Relaxed structures from a DFT study of these cases:
- H2O adsorbed on a full inhibitor layer of benzenethiol (bound by PhSH → C6H5S* + ½ H2; 5.4 per nm²) on bare Cu(111)
- the reaction C6H5S* + H2O → PhSH + OH* at a full inhibitor layer of benzenethiol (bound by PhSH → C6H5S* + ½ H2; 5.4 per nm²) on bare Cu(111)

They can include metastable forms and reference structures, such as a clean host or a free molecule. Learned potentials proposed many of the starting structures, and made any amorphous part.

A slab (C48Cu108H42OS8), relaxed in r2SCAN+rVV10 with the first 54 atoms held:
207
Lattice="13.0813 0 0 -6.5407 11.3288 0 0 0 30" pbc="T T F"
Cu 2.907 0 6
Cu 7.267 0 6
Cu 11.628 0 6
Cu 0.727 1.259 6
Cu 5.087 1.259 6
Cu 9.448 1.259 6
Cu -1.454 2.518 6
Cu 2.907 2.518 6
Cu 7.267 2.518 6
Cu 0.727 3.776 6
Cu 5.087 3.776 6
Cu 9.448 3.776 6
Cu -1.454 5.035 6
Cu 2.907 5.035 6
Cu 7.267 5.035 6
Cu -3.634 6.294 6
Cu 0.727 6.294 6
Cu 5.087 6.294 6
Cu -1.454 7.553 6
Cu 2.907 7.553 6
Cu 7.267 7.553 6
Cu -3.634 8.811 6
Cu 0.727 8.811 6
Cu 5.087 8.811 6
Cu -5.814 10.07 6
Cu -1.453 10.07 6
Cu 2.907 10.07 6
Cu 1.454 0 8.056
Cu 5.814 0 8.056
Cu 10.174 0 8.056
Cu -0.727 1.259 8.056
Cu 3.634 1.259 8.056
Cu 7.994 1.259 8.056
Cu 1.454 2.518 8.056
Cu 5.814 2.518 8.056
Cu 10.174 2.518 8.056
Cu -0.727 3.776 8.056
Cu 3.634 3.776 8.056
Cu 7.994 3.776 8.056
Cu -2.907 5.035 8.056
Cu 1.454 5.035 8.056
Cu 5.814 5.035 8.056
Cu -0.727 6.294 8.056
Cu 3.634 6.294 8.056
Cu 7.994 6.294 8.056
Cu -2.907 7.553 8.056
Cu 1.454 7.553 8.056
Cu 5.814 7.553 8.056
Cu -5.087 8.811 8.056
Cu -0.727 8.811 8.056
Cu 3.634 8.811 8.056
Cu -2.907 10.07 8.056
Cu 1.454 10.07 8.056
Cu 5.814 10.07 8.056
Cu 10.881 1.249 10.086
Cu 2.164 1.256 10.092
Cu 6.524 1.262 10.147
Cu 0.006 2.503 10.136
Cu 4.349 2.509 10.09
Cu 8.71 2.506 10.109
Cu 2.181 3.764 10.117
Cu 6.538 3.767 10.088
Cu 10.897 3.756 10.122
Cu -0.01 5.017 10.102
Cu 4.349 5.033 10.127
Cu 8.704 5.016 10.11
Cu -2.19 6.274 10.097
Cu 2.162 6.27 10.123
Cu -0.004 7.543 10.133
Cu 4.338 7.544 10.092
Cu 8.706 7.538 10.122
Cu -2.193 8.784 10.1
Cu 2.179 8.791 10.109
Cu 6.526 8.784 10.084
Cu -4.373 10.045 10.077
Cu 0.007 10.055 10.073
Cu 4.352 10.058 10.121
Cu -2.17 11.328 10.067
Cu 2.162 11.308 10.109
Cu 6.521 11.323 10.105
Cu 6.525 6.297 10.152
Cu -3.605 11.289 12.035
Cu 7.195 0.024 12.143
Cu 9.374 1.222 12.121
Cu -1.398 2.516 12.137
Cu 5.091 3.768 12.094
Cu -1.43 4.973 12.149
Cu 9.379 6.272 12.12
Cu 5.107 8.818 12.12
Cu -1.454 10.073 12.067
Cu 7.23 10.063 12.064
Cu 0.757 1.211 12.168
Cu 5.059 1.221 12.186
Cu 2.891 2.476 12.152
Cu 7.23 2.491 12.177
Cu 0.732 3.731 12.169
Cu 9.499 3.738 12.15
Cu 2.951 4.981 12.193
Cu 7.191 5.079 12.153
Cu 0.686 6.305 12.158
Cu 5.067 6.282 12.19
Cu 2.847 7.507 12.154
Cu 7.257 7.549 12.221
Cu -1.428 7.614 12.154
Cu -3.571 8.822 12.161
Cu 0.708 8.799 12.161
Cu 2.95 10.029 12.152
Cu 5.085 11.298 12.157
S 10.851 1.246 13.847
S -2.179 6.293 13.791
S 7.951 3.807 13.86
S 1.432 4.91 13.949
S 4.294 7.497 13.929
S -5.064 8.932 13.947
S 1.438 10.057 13.877
S 4.223 2.159 14.049
O 1.167 0.677 14.183
H -5.197 11.038 14.209
H 1.967 1.122 14.509
H -1.39 10.713 14.609
H 0.097 2.457 14.799
H 5.151 4.82 14.758
H 0.399 7.501 14.852
H 6.931 1.412 15.12
H 5.278 10.125 15.059
C 10.917 0.692 15.53
C 4.17 1.093 15.483
H -1.642 4.079 15.529
C 1.217 4.124 15.54
C 4.334 6.666 15.501
H 7.109 6.723 15.522
C 1.252 9.366 15.503
C -1.796 11.15 15.517
C 7.726 3.358 15.563
C 4.829 5.371 15.634
C -2.187 6.15 15.551
C 0.545 2.913 15.669
C 0.702 8.103 15.701
C 7.798 8.741 15.711
H -2.739 8.199 15.839
C 4.922 10.78 15.848
C 7.198 2.115 15.901
C -1.874 4.934 16.15
C 7.348 7.524 16.21
H -4.579 10.724 16.221
H 10.009 2.49 16.285
H 8.544 5.206 16.295
C -2.51 7.261 16.324
H 2.083 11.116 16.428
C 10.44 1.532 16.538
H 3.508 8.368 16.514
H 3.212 2.636 16.627
C 8.116 4.251 16.561
H 2.229 5.696 16.579
C 3.914 7.374 16.627
C -4.95 9.776 16.588
C 1.647 10.142 16.592
C 3.654 1.649 16.657
C 1.72 4.752 16.675
C -1.694 10.476 16.727
H -1.208 9.512 16.757
C 0.45 2.297 16.91
C 4.917 4.799 16.895
H -0.007 1.32 16.982
H 5.298 3.791 16.991
C 0.538 7.632 16.997
C 7.035 1.787 17.24
H 0.105 6.655 17.151
C 4.995 10.392 17.178
H 5.414 9.427 17.423
H 6.614 0.826 17.498
C -1.88 4.836 17.535
C 7.232 7.344 17.581
C -2.518 7.151 17.707
C 3.75 0.959 17.858
C 10.522 1.131 17.864
C 7.969 3.899 17.896
C 1.544 4.174 17.926
C 4.025 6.799 17.886
C 1.47 9.661 17.882
C -2.179 11.043 17.9
C 0.931 2.934 18.048
H -1.634 3.889 17.996
C 4.529 5.511 18.025
H 6.893 6.39 17.956
C -5.088 9.588 17.956
C 0.912 8.405 18.089
C 7.416 2.673 18.24
C 4.536 11.228 18.19
C -2.204 5.941 18.316
H -2.763 8.021 18.302
C 7.543 8.374 18.459
H 10.147 1.792 18.638
H -4.843 10.406 18.623
H 8.293 4.596 18.661
H 1.772 10.28 18.72
H 3.354 1.416 18.759
H 1.919 4.694 18.8
H 3.707 7.366 18.754
H -2.075 10.509 18.839
H 0.824 2.462 19.019
H 4.618 5.057 19.006
H 0.765 8.025 19.095
H 4.606 10.913 19.225
H 7.288 2.402 19.283
H -2.206 5.86 19.397
H 7.441 8.228 19.529

A slab (C48Cu108H42OS8), relaxed in r2SCAN+rVV10 with the first 54 atoms held:
207
Lattice="13.0813 0 0 -6.5407 11.3288 0 0 0 30" pbc="T T F"
Cu 2.907 0 6
Cu 7.267 0 6
Cu 11.628 0 6
Cu 0.727 1.259 6
Cu 5.087 1.259 6
Cu 9.448 1.259 6
Cu -1.454 2.518 6
Cu 2.907 2.518 6
Cu 7.267 2.518 6
Cu 0.727 3.776 6
Cu 5.087 3.776 6
Cu 9.448 3.776 6
Cu -1.454 5.035 6
Cu 2.907 5.035 6
Cu 7.267 5.035 6
Cu -3.634 6.294 6
Cu 0.727 6.294 6
Cu 5.087 6.294 6
Cu -1.454 7.553 6
Cu 2.907 7.553 6
Cu 7.267 7.553 6
Cu -3.634 8.811 6
Cu 0.727 8.811 6
Cu 5.087 8.811 6
Cu -5.814 10.07 6
Cu -1.453 10.07 6
Cu 2.907 10.07 6
Cu 1.454 0 8.056
Cu 5.814 0 8.056
Cu 10.174 0 8.056
Cu -0.727 1.259 8.056
Cu 3.634 1.259 8.056
Cu 7.994 1.259 8.056
Cu 1.454 2.518 8.056
Cu 5.814 2.518 8.056
Cu 10.174 2.518 8.056
Cu -0.727 3.776 8.056
Cu 3.634 3.776 8.056
Cu 7.994 3.776 8.056
Cu -2.907 5.035 8.056
Cu 1.454 5.035 8.056
Cu 5.814 5.035 8.056
Cu -0.727 6.294 8.056
Cu 3.634 6.294 8.056
Cu 7.994 6.294 8.056
Cu -2.907 7.553 8.056
Cu 1.454 7.553 8.056
Cu 5.814 7.553 8.056
Cu -5.087 8.811 8.056
Cu -0.727 8.811 8.056
Cu 3.634 8.811 8.056
Cu -2.907 10.07 8.056
Cu 1.454 10.07 8.056
Cu 5.814 10.07 8.056
Cu 2.165 1.235 10.121
Cu 10.891 1.242 10.098
Cu 6.521 1.258 10.142
Cu -0.003 2.512 10.131
Cu 4.341 2.509 10.093
Cu 8.708 2.506 10.117
Cu 2.18 3.757 10.108
Cu 6.53 3.754 10.089
Cu 10.889 3.751 10.1
Cu 0.006 5.022 10.073
Cu 4.355 5.024 10.123
Cu 8.709 5.017 10.091
Cu -2.182 6.291 10.082
Cu 2.164 6.273 10.107
Cu 6.522 6.284 10.109
Cu 4.341 7.543 10.086
Cu 8.712 7.544 10.098
Cu -0.016 7.553 10.143
Cu -2.192 8.803 10.087
Cu 2.17 8.8 10.109
Cu 6.548 8.8 10.126
Cu -4.361 10.057 10.118
Cu -0.005 10.056 10.087
Cu 4.356 10.054 10.12
Cu -2.194 11.322 10.128
Cu 2.161 11.312 10.108
Cu 6.53 11.313 10.102
Cu 7.187 0.028 12.145
Cu 9.379 1.236 12.12
Cu 0.691 1.271 12.149
Cu 5.105 3.782 12.125
Cu -1.45 5.04 12.069
Cu 2.956 4.994 12.148
Cu 7.222 5.045 12.09
Cu -3.614 6.259 12.094
Cu 0.661 6.315 12.14
Cu 2.841 7.517 12.118
Cu 7.29 7.524 12.141
Cu -3.647 8.777 12.15
Cu 5.143 8.815 12.128
Cu 2.961 10.034 12.146
Cu -1.453 10.059 12.098
Cu 5.057 1.239 12.189
Cu 2.847 2.472 12.154
Cu 7.239 2.479 12.188
Cu -1.42 2.58 12.154
Cu 0.713 3.768 12.163
Cu 9.523 3.791 12.157
Cu 5.083 6.276 12.166
Cu -1.476 7.514 12.176
Cu 0.693 8.78 12.179
Cu 7.271 10.029 12.17
Cu -3.602 11.278 12.196
Cu 5.111 11.274 12.15
S 10.905 1.266 13.796
S 4.286 2.444 13.939
S 7.993 3.827 13.851
S 1.461 5.026 13.881
S 4.309 7.559 13.869
S 1.422 10.102 13.857
S -2.29 8.465 14.031
S -5.123 11.18 13.973
O 7.939 6.927 14.126
H -1.338 5.695 14.573
H 7.251 6.433 14.597
H 8.195 7.67 14.699
H 0.44 2.45 14.825
H 6.561 8.763 14.828
H -1.363 11.102 14.757
H 5.266 5.066 15.019
H 0.454 7.697 15.137
C 4.345 1.609 15.509
H 7.087 1.698 15.492
C 1.288 4.31 15.497
C -1.733 6.13 15.487
C 4.392 6.966 15.537
C -2.311 7.399 15.462
H 4.9 10.362 15.507
C 4.858 0.32 15.636
C 10.918 1.108 15.555
C 7.834 3.701 15.62
C 1.226 9.656 15.563
C -5.311 10.373 15.552
C 0.743 3.043 15.681
C 7.076 9.171 15.69
C 4.944 5.719 15.826
H 10.379 3.157 15.87
C 0.718 8.407 15.912
H 8.648 5.652 16.062
C 4.69 11.214 16.141
C 7.361 2.507 16.158
H 8.558 0.192 16.279
C 10.61 2.213 16.343
H 3.488 8.745 16.342
H 2.109 6.053 16.441
H 3.507 3.298 16.532
C 8.223 4.743 16.466
H 2.28 0.591 16.59
C 3.927 2.309 16.64
C 1.68 5.074 16.595
C 3.926 7.784 16.57
C -2.817 7.947 16.643
H -3.261 8.932 16.622
C 1.608 10.56 16.554
H -1.139 4.483 16.713
C -1.62 5.449 16.693
C -4.779 10.98 16.685
C 7.002 8.542 16.927
C -1.575 11.077 16.896
C 0.58 2.556 16.971
H 6.519 7.578 17.012
H -1.179 10.074 16.987
H 0.149 1.576 17.114
C 5.045 5.308 17.149
C 0.57 8.083 17.254
H 5.473 4.341 17.367
C 7.267 2.36 17.534
H 0.164 7.118 17.52
C 4.703 11.104 17.524
C 10.62 2.091 17.724
C 8.095 4.591 17.841
C -2.706 7.255 17.841
H 6.913 1.422 17.936
C 4.057 1.734 17.898
C 1.503 4.579 17.88
C -2.092 6.01 17.874
C 4.028 7.357 17.886
C 1.475 10.215 17.892
C -4.934 10.391 17.934
C 4.58 0.453 18.031
H 4.948 10.151 17.975
C 0.948 3.319 18.073
C 7.525 9.156 18.059
C 4.597 6.123 18.182
C 0.944 8.982 18.247
C 10.938 0.875 18.319
H 10.389 2.958 18.331
C 7.618 3.404 18.381
H 8.378 5.414 18.485
H 1.801 5.19 18.725
H -3.091 7.708 18.748
H 3.66 8 18.678
H 1.789 10.922 18.651
H 3.738 2.297 18.768
H -1.978 5.473 18.809
H -4.532 10.897 18.804
H 4.687 -0.001 19.01
H 7.436 8.674 19.027
H 0.801 2.928 19.074
H 4.685 5.79 19.21
H 0.825 8.716 19.292
H 10.951 0.785 19.4
H 7.53 3.287 19.455

A slab (C42Cu108H36OS7), relaxed in r2SCAN+rVV10 with the first 54 atoms held:
194
Lattice="13.0813 0 0 -6.5407 11.3288 0 0 0 30" pbc="T T F"
Cu 2.907 0 6
Cu 7.267 0 6
Cu 11.628 0 6
Cu 0.727 1.259 6
Cu 5.087 1.259 6
Cu 9.448 1.259 6
Cu -1.454 2.518 6
Cu 2.907 2.518 6
Cu 7.267 2.518 6
Cu 0.727 3.776 6
Cu 5.087 3.776 6
Cu 9.448 3.776 6
Cu -1.454 5.035 6
Cu 2.907 5.035 6
Cu 7.267 5.035 6
Cu -3.634 6.294 6
Cu 0.727 6.294 6
Cu 5.087 6.294 6
Cu -1.454 7.553 6
Cu 2.907 7.553 6
Cu 7.267 7.553 6
Cu -3.634 8.811 6
Cu 0.727 8.811 6
Cu 5.087 8.811 6
Cu -5.814 10.07 6
Cu -1.453 10.07 6
Cu 2.907 10.07 6
Cu 1.454 0 8.056
Cu 5.814 0 8.056
Cu 10.174 0 8.056
Cu -0.727 1.259 8.056
Cu 3.634 1.259 8.056
Cu 7.994 1.259 8.056
Cu 1.454 2.518 8.056
Cu 5.814 2.518 8.056
Cu 10.174 2.518 8.056
Cu -0.727 3.776 8.056
Cu 3.634 3.776 8.056
Cu 7.994 3.776 8.056
Cu -2.907 5.035 8.056
Cu 1.454 5.035 8.056
Cu 5.814 5.035 8.056
Cu -0.727 6.294 8.056
Cu 3.634 6.294 8.056
Cu 7.994 6.294 8.056
Cu -2.907 7.553 8.056
Cu 1.454 7.553 8.056
Cu 5.814 7.553 8.056
Cu -5.087 8.811 8.056
Cu -0.727 8.811 8.056
Cu 3.634 8.811 8.056
Cu -2.907 10.07 8.056
Cu 1.454 10.07 8.056
Cu 5.814 10.07 8.056
Cu 4.35 0.002 10.117
Cu 2.161 1.246 10.111
Cu 6.516 1.23 10.11
Cu 10.9 1.234 10.095
Cu -0.025 2.51 10.13
Cu 4.343 2.511 10.098
Cu 8.721 2.483 10.081
Cu 2.172 3.755 10.121
Cu 6.537 3.774 10.102
Cu 10.896 3.756 10.075
Cu 0.003 5.027 10.072
Cu 4.354 5.013 10.128
Cu 8.71 5.034 10.085
Cu -2.196 6.294 10.103
Cu 2.164 6.268 10.118
Cu 6.53 6.281 10.107
Cu -0.018 7.545 10.147
Cu 4.341 7.531 10.092
Cu 8.708 7.548 10.109
Cu -2.191 8.804 10.086
Cu 2.176 8.79 10.108
Cu 6.54 8.791 10.131
Cu 0.006 10.05 10.084
Cu 4.35 10.041 10.124
Cu -4.366 10.061 10.117
Cu 2.171 11.309 10.129
Cu 6.527 11.315 10.091
Cu 0.657 1.3 12.131
Cu 7.296 2.495 12.082
Cu 0.665 3.739 12.14
Cu 9.438 3.754 12.071
Cu -1.474 5.019 12.065
Cu 5.1 6.243 12.139
Cu -3.578 6.251 12.147
Cu 2.851 7.512 12.14
Cu 7.232 10.03 12.149
Cu -1.431 10.086 12.075
Cu 5.075 11.272 12.132
Cu 7.222 0.041 12.166
Cu 5.097 1.267 12.191
Cu 9.434 1.251 12.169
Cu 2.869 2.487 12.164
Cu 11.578 2.575 12.173
Cu 5.157 3.772 12.153
Cu 7.269 4.941 12.163
Cu 2.959 4.99 12.167
Cu 0.662 6.307 12.157
Cu -1.466 7.52 12.185
Cu 7.255 7.587 12.162
Cu -3.646 8.814 12.152
Cu 0.7 8.784 12.16
Cu 5.111 8.802 12.158
Cu 2.948 10.025 12.162
Cu -3.562 11.316 12.152
O 7.985 6.269 13.454
S 1.377 0.002 13.806
S 1.383 4.952 13.848
S 10.91 1.317 13.938
S 4.439 7.473 13.889
S 1.434 10.004 13.892
S 4.385 2.539 13.953
S -2.339 8.515 13.998
H 8.15 6.312 14.404
H 8.158 2.243 14.498
H -2.182 5.633 14.561
H -1.479 11.096 14.666
H 0.186 7.532 14.849
H 6.178 5.343 14.909
H -0.804 3.696 15.321
H 6.434 9.362 15.336
C 10 1.631 15.433
C 8.676 2.068 15.439
C -2.677 6.124 15.396
C -2.89 7.502 15.355
C 4.647 1.702 15.506
C 4.885 6.95 15.527
C 1.203 9.306 15.514
C -5.557 11.208 15.529
C 4.945 0.344 15.575
C 1.145 4.574 15.568
C 0.536 8.097 15.704
C 5.754 5.881 15.751
H 1.994 1.72 15.994
C -0.04 4.002 16.028
C 6.809 10.117 16.019
H 3.061 5.378 16.09
C 1.461 0.866 16.391
C -3.515 8.139 16.431
H 3.594 8.419 16.421
H -3.68 9.209 16.398
H 10.117 4.312 16.503
C 2.151 4.93 16.464
C -3.108 5.386 16.492
H 2.199 10.96 16.452
H 11.681 1.027 16.631
C 10.656 1.377 16.641
C 8.015 2.248 16.645
H 6.975 2.547 16.637
H 4.264 3.498 16.616
C 4.282 7.603 16.603
C 1.678 10.027 16.61
C 4.496 2.445 16.678
C -1.462 11.06 16.814
H -1.238 10.001 16.858
C 0.318 7.631 16.995
C 6.037 5.495 17.055
H -0.217 6.7 17.14
H 6.724 4.676 17.226
C -0.22 3.83 17.394
C 6.609 10.003 17.389
C -3.921 7.397 17.532
C 9.36 6.02 17.567
C 1.259 0.733 17.758
C 9.986 1.568 17.844
H -1.144 3.4 17.756
C 1.966 4.732 17.825
H 6.07 9.147 17.772
C 4.641 1.826 17.911
C 8.664 2.004 17.851
C 4.548 7.184 17.899
C 1.473 9.542 17.894
C 4.93 0.467 17.985
C 5.436 6.138 18.132
C 0.784 8.35 18.092
C 0.774 4.195 18.295
C -5.97 10.964 18.261
H 1.649 1.494 18.423
H 9.031 5.439 18.421
H -4.412 7.901 18.356
H 2.753 5.02 18.512
H 4.055 7.685 18.725
H 1.842 10.114 18.738
H 10.503 1.36 18.774
H 8.132 2.13 18.787
H 4.518 2.413 18.816
H -1.504 11.308 18.947
H 5.652 5.82 19.146
H 0.611 7.975 19.094
H -6.116 10.856 19.33
H 0.619 4.056 19.359
